Calculations on the point defect V_In in InSiTe (space group R-3m, no. 166) with r2SCAN+rVV10 with HSE06 band edges yield an ε(0/−) − E_v of 0.17 eV and an E_c − ε(0/−) of 0.74 eV.
Calculations on Al on Zn's site in MgZnTe2 (space group I-42d) with HSE06 yield an ε(+/−) − E_v of 2.43 eV and an E_c − ε(+/−) of 0.36 eV.
Calculations on the point defect H_i in CuAu-ordered GaAlAs2 (space group P-4m2, no. 115) with DD-RSH-CAM yield an ε(+/−) − E_v of 0.99 eV and an E_c − ε(+/−) of 1.02 eV.
Calculations on the point defect Mo_V in Zn2VN3 (space group Cmc21, no. 36) with HSE06 (remark: further charges may be stable) yield an ε(+/0) − E_v of 2.23 eV and an E_c − ε(+/0) of 0.12 eV.
Calculations on the point defect V_La in strontium lanthanum gallate (SrLaGaO4) (space group I4mm, no. 107) with r2SCAN with HSE06 band edges yield an ε(+/0) − E_v of 0.87 eV, an E_c − ε(+/0) of 3.91 eV, an ε(2−/3−) − E_v of 1.63 eV and an E_c − ε(2−/3−) of 3.15 eV.
With r2SCAN with HSE06 band edges, we obtain for the point defect Fe_Mg in MgZn2S3 (space group Imm2, no. 44) an ε(+/0) − E_v of 1.29 eV, an E_c − ε(+/0) of 2.40 eV, an ε(0/−) − E_v of 3.23 eV and an E_c − ε(0/−) of 0.46 eV.
With DD-RSH-CAM, we obtain for the point defect Sb_Ge in Ba2GeTe2Se2 (space group P21/m, no. 11) an ε(+/0) − E_v of 0.92 eV, an E_c − ε(+/0) of 1.01 eV, an ε(0/−) − E_v of 1.19 eV and an E_c − ε(0/−) of 0.74 eV.
With HSE06, we obtain for the point defect Ge_Sb in IrSb2 (space group P21/c, no. 14) (Wyck. 4e, frac. coords [0.16, 0.64, 0.32]) an ε(0/−) − E_v of 0.00 eV and an E_c − ε(0/−) of 0.76 eV.
Calculations on Cl on O's site in orthorhombic Y2TiO5 (space group Pnma) (site 4c at 0.49 0.25 0.11) with r2SCAN with HSE06 band edges (remark: further charges may be stable) yield an ε(+/0) − E_v of 4.30 eV and an E_c − ε(+/0) of 0.89 eV.
Calculations on the point defect N_O in Al4TiO8 (space group C2/m, no. 12) (4i site at (0.44, 0, 0.08)) with r2SCAN with HSE06 band edges (remark: further charges may be stable) yield an ε(0/−) − E_v of 2.05 eV and an E_c − ε(0/−) of 2.12 eV.
With HSE06, we obtain for Ti on Hf's site next to Y on Hf's site in monoclinic HfO2 (space group P21/c) (remark: the host may rearrange around Ti_Hf–Y_Hf(+1)) an ε(+/0) − E_v of 0.25 eV and an E_c − ε(+/0) of 5.43 eV.
With HSE06, we obtain for the point defect F_Se in CuInZrSe3 (space group Cmcm, no. 63) (Wyckoff position 8f (0, 0.37, 0.05)) an ε(+/0) − E_v of 0.79 eV and an E_c − ε(+/0) of 0.00 eV.
With r2SCAN+rVV10 with HSE06 band edges, we obtain for the point defect Cl_S in PtP2S6 (space group C2, no. 5) (Wyckoff position 4c at (0.24, -0.0, 0.76)) an ε(+/0) − E_v of 0.74 eV, an E_c − ε(+/0) of 1.17 eV, an ε(0/−) − E_v of 1.73 eV and an E_c − ε(0/−) of 0.18 eV.
With r2SCAN with HSE06 band edges, we obtain for the point defect Ge_Ca in Ca2Ge7O16 (space group P-4b2, no. 117) (remark: further charges may be stable) an ε(2+/+) − E_v of 2.14 eV, an E_c − ε(2+/+) of 2.91 eV, an ε(+/0) − E_v of 2.17 eV and an E_c − ε(+/0) of 2.89 eV.
With HSE06, we obtain for the point defect V_O in CaAlSiO4F (space group C2/c, no. 15) (Wyckoff position 8f (0.2, 0.43, 0.91)) (remark: further charges may be stable) an ε(2+/0) − E_v of 3.97 eV and an E_c − ε(2+/0) of 3.30 eV.
Calculations on O vacancy in ScAlCO (space group P63mc) with r2SCAN with HSE06 band edges (remark: further charges may be stable) yield an ε(+/0) − E_v of 0.75 eV and an E_c − ε(+/0) of 1.43 eV.